Q: What does LAK give for BaRaSe2 in P4/mmm (1 + 1 superlattice)?
A: The mean atomic volume is 39.6 Å3/atom.

Q: What does r2SCAN meta-GGA give for Ga3Al3N5As in P3m1?
A: The mean atomic volume is 12.5 Å3/atom.

Q: What does HISS+SOC give for Na2LiAlI4 in I4/mmm?
A: The mean atomic volume is 33.2 Å3/atom.

Task: estimate the DFT (PBEsol) result for AlZr5 in Cmmm, No. 65.
Answer: mean atomic volume 21.0 Å3/atom